Task: estimate the r2SCAN with semicore states result for an In atom (bonded to 6 O at 2.09 to 2.52 Å) in amorphous In-Zn oxide (In:Zn = 5:1) (defect-free, quenched sample 1) (remark: such values missed their lab check, which had only other elements; a learned potential made the glass).
Answer: quadrupole coupling C_Q of ¹¹⁵In 327 MHz

Q: What does scalar-relativistic LDA give for the Na–Bi pair (neutral atoms, isolated) (b = 0 trajectory on the lowest electronic state found, as a function of relative translational energy) (remark: not checked against measurements)?
A: The distance of closest approach (at 300 eV) is 0.795 Å, the distance of closest approach (at 1000 eV) is 0.555 Å and the distance of closest approach (at 3000 eV) is 0.3823 Å.

Task: estimate the HSE06 ΔSCF on r2SCAN+rVV10 geometries result for an I atom (no bond to the surface; accepting 3 H bonds from O) of reacted HI (split into I (with no bond to the surface) and H (on O)) on amorphous Al2O3 with 7.2 OH per nm² (coverage 0.90 per nm²) (remark: not checked against measurements; one small patch, and a learned potential made the glass; the surface is metastable, as it has a lower form; other products may be lower).
Answer: core-level I 3d5/2 binding-energy shift (relative to I bonded to H in gaseous HI) -3.59 eV

Task: estimate the HSE06 on r2SCAN geometries result for an O atom (bonded to 3 Ga; 3.03 Å from the defect) at interstitial H (charge -1; as a hydroxyl; nearest metals Ga at 2.6 Å, Ga at 2.6 Å, Ga at 2.7 Å, Ga at 2.8 Å and Ga at 2.8 Å) in amorphous In-Ga oxide (In:Ga = 1:5) (remark: such values missed their lab check; a learned potential made the glass; metals trap two of the electrons, and in HSE06 such forms are almost never as stable as charge +1; includes a lasting rearrangement of the glass; the sign means little, as η is near 1).
Answer: quadrupole coupling C_Q of ¹⁷O -5.24 MHz

Task: estimate the ωB97M-V//ωB97X-D3(BJ) result for the gas-phase dissociation GeMe2(NH2)⁻ → GeMe2 + NH2⁻ (remark: not checked against measurements; a structure keeps a stray imaginary mode).
Answer: dissociation energy at 0 K 3.04 eV

Q: What does r2SCAN on r2SCAN+rVV10 geometries give for a C atom (in C5H3F6O2; bonded to H and 2 C) of reacted hexafluoroacetylacetone (enol) (turned into C5H3F6O2 (with H from the slab, on Si)) on Si0.5Ge0.5(100)-(2×1), with one H on each dimer atom (coverage 0.82 per nm²) (remark: one random arrangement of the alloy; other products may be lower)?
A: The Bader charge of C (ground state) is -0.09 e, the Bader charge of C (with the core hole, counting its charge) is -1.23 e and the adsorbate's gain of Bader electrons with the core hole (which overstates the charge transfer) is 0.10.

Task: estimate the HSE06 (relaxed in HSE06) result for an interstitial O₂ molecule in amorphous In-Ga-Zn oxide (In:Ga:Zn = 3:1:2) (remark: a learned potential made the glass; not checked against measurements, and a related check on crystals missed).
Answer: standard deviation over sites beside voids of the effective correlation energy U 0.54 eV

Task: estimate the transition-state theory on r2SCAN+rVV10 result for the reaction O-H* + Ru(PhEt)(Et-chd) → O-Ru(Et-chd)(PhEt·H)* (Ru(PhEt)(Et-chd) = (1-ethyl-1,4-cyclohexadiene)(ethylbenzene)ruthenium) on β-Si₃N₄(0001) with mixed OH/NH termination (6.0 and 6.0 groups per nm², respectively) (10 Pa gas pressure, 1.50 nm² cell) (remark: this method missed its lab check on sticking probabilities; a lower path may exist; the slab has a lower form; with estimated vibrations).
Answer: log10 of the prefactor of the reaction from the adsorbed state in s⁻¹ (250 °C) 12.5 and log10 of the rate constant of the reaction from the adsorbed state in s⁻¹ (250 °C) -0.4